compound	space group	theory	remark	min. optical phonon freq. at Γ (imag. as negative) [1/cm]
As₃B₂In₂P	#8	PET-OMat-S (machine-learned potential)	-	36.10
SnTiZr	#139	PET-OMat-S (machine-learned potential)	-	87.61
S₄SnZr	#4	PBEsol	-	55.90
PbSSeSn	#8	PBEsol	-	33.07
KScSeTe	#160	PET-OMAD-S+D3(BJ) (machine-learned potential)	-	108.7
Al₂CrIr	#225	PBEsol	-	187.0
Ba2Sr7	P-3m1	PBEsol	-	35.17
Ta6WC7	C2/m	PBEsol	-	104.3
In₂NTi₆	#225	PBEsol	-	76.89
Sr2CoPtO6	I4/m	MACE-MPA-0 (machine-learned potential)	doubtful: it relaxed to a cell whose proportions differ from the given one's by over 8%	52.68
CNZr₄	#109	PET-OMat-S (machine-learned potential)	-	56.46
TiIr8	I4/mmm	PET-OMat-S (machine-learned potential)	-	92.19
Al₅Pd₂Zr	#139	PBEsol	-	115.5
Co₃Cu₄	#160	MEAM (force field)	-	51.95
MgNiSc	#63	PBEsol	-	109.5
PtNiAl2	Fm-3m	EAM (force field)	-	128.0
Mg₂NiY	#63	PBEsol	-	88.48
SbScSr	#129	PBEsol	-	73.41
Ti2Pt3Se10	C2/m	rVV10	-	-75.36
AuAg4Al	Cmmm	PBEsol	-	73.43
AsCrPd	#62	PBEsol	-	51.21
Cs₂FeH₆Na	#164	PBEsol	-	-1268
BaScTe₃	#12	PET-OMAD-S+D3(BJ) (machine-learned potential)	-	28.81
LaPtI	P-3m1	rVV10	-	44.49